Computed values

1. bare amorphous HfO2, reaction Ru(tmm)(CO)3 → RuC7H6O3* (in which its C bonds to the surface's O; Ru(tmm)(CO)3 = tricarbonyl(trimethylenemethane)ruthenium), 1.19 nm² cell: r²SCAN+rVV10 (remark: one patch of a glass that a learned potential made) product-state length of the newly formed C–O bond 1.37 Å